Within r²SCAN+rVV10, Sr2CdBr6 (P21/c) is found to have a heat of formation of -2.0 eV atom⁻¹.
ScGaO3 (P63cm) was studied in a fit to the RPA's screening (on r²SCAN's bands), where its inverse screening length equals 1.45 Å⁻¹.
Within Boltzmann equation in the hybrid HSE06, ZrMoN2 (P63/mmc) (temperature: 300) is found to have a mean relative phonon linewidth at 300 K (BTE, HSE06) of 0.24 % and a coherence (tunnelling) conductivity normalised to total κL at 300 K (HSE06 + BTE) of 0.19 %.
Within r2SCAN, triclinic Sr2La2MgZr3O12(010) (P1) is found to have a surface energy of 1.4 J/m2.
triclinic KCdGeAs2 (P-1) was studied in r²SCAN+rVV10, where its K0 equals 29 GPa.
Within r2SCAN, BeAl2O4 (Pnma) is found to have a crystallographic density Dx of 3.71 g/cm3, an E_hull (compound itself excluded from the hull) of -17 meV per atom and an E_coh per atom of 6.42 eV atom⁻¹. In experiments on it, the density is 3.76 g/cm³ (chrysoberyl, 298 K).
Within r2SCAN, CaRhIn (Pnma) is found to have a magnetic moment per atom of 0.0 μB/atom.
Heusler Pd2MnSb (Fm-3m) was studied in r2SCAN, where its crystallographic density Dx equals 9.69 g/cm3, its E_hull (compound itself excluded from the hull) equals 40 meV per atom, its E_coh per atom equals 3.94 eV atom⁻¹ and its DOS(EF) equals 0.32 per eV per atom.
monoclinic Y4Ga2O9(20-1) (P21/c) was studied in r2SCAN, where its surface energy equals 1.2 J/m2.
orthorhombic Sc6Ni2Pd(010) (Immm) (no spin) was studied in r2SCAN, where its E_vac − EF equals 2.9 eV.
Within r²SCAN+rVV10, AgCuCdSnSe4 (I-4) is found to have a crystallographic density Dx of 5.78 g/cm3, an E_hull (compound itself excluded from the hull) of 24 meV per atom and an E_coh per atom of 3.26 eV atom⁻¹.
dolomite-type MgSn(BO3)2 was studied in HSE06, where its theoretical Eg (direct) equals 6.00 eV.
trigonal Ge3N4 (P31c) was studied in r2SCAN, where its cell volume per atom equals 12 A^3/atom.
tetragonal Nb4FeSi (P4/mcc) was studied in r2SCAN, where its crystallographic density Dx equals 7.79 g/cm3, its E_hull (compound itself excluded from the hull) equals 79 meV per atom, its E_coh per atom equals 6.10 eV atom⁻¹ and its DOS(EF) equals 0.91 per eV per atom.
orthorhombic ScSbS3 (Pnma) was studied in HSE06+D3, where its cell volume per atom equals 22 A^3/atom.
tetradymite (Bi2Te2S) was studied in r²SCAN+rVV10, where its crystallographic density Dx equals 7.34 g/cm3, its E_hull (compound itself excluded from the hull) equals -11 meV per atom and its E_coh per atom equals 2.98 eV atom⁻¹. Measurements on Bi2Te2S (R-3m) find a density of 7.3 g/cm³ (tetradymite, natural mineral).
orthorhombic Ca3Pd2Ga2 (Pbcm) was studied in r2SCAN, where its heat of formation equals -0.7 eV atom⁻¹.
Within HSE06, SrTa4O11 (P6322) is found to have a theoretical Eg (direct) of 5.23 eV, a crystallographic density Dx of 7.85 g/cm3 and an E_hull (compound itself excluded from the hull) of -17 meV per atom.
monoclinic Sc5Se6 (C2/m) was studied in r²SCAN+rVV10, where its crystallographic density Dx equals 4.90 g/cm3, its E_hull (compound itself excluded from the hull) equals -25 meV per atom, its E_coh per atom equals 5.34 eV atom⁻¹ and its DOS(EF) equals 0.47 per eV per atom.
monoclinic K3Ag(SCN)4 (P21/c) was studied in r2SCAN, where its theoretical bandgap equals 4.1 eV.
rhombohedral In6MoO12 (R-3) was studied in r2SCAN, where its largest principal value of the r2SCAN BTE lattice thermal conductivity tensor at 300 K equals 2.48 W m⁻¹ K⁻¹.
1T-PtS2 was studied in PBEsol, with HSE06's band energies, where its electron mobility weighted by the density-of-states effective mass to the power 3/2 equals 720 cm²/(V s) and its mobility of electrons along the unique axis c of a uniaxial crystal equals 380 cm²/(V s).
Within r2SCAN, orthorhombic Ca3ZnO(111) (Cmcm) is found to have an E_vac − EF of 2.8 eV.
Within the Bethe-Salpeter equation for an X-ray absorption spectrum (on r²SCAN's bands), triclinic BiCuW2O8 (P-1) (element: O, site: O2) is found to have a X-ray absorption cross section at the first maximum of the oxygen K edge from the Bethe–Salpeter equation of 1.69 Mb.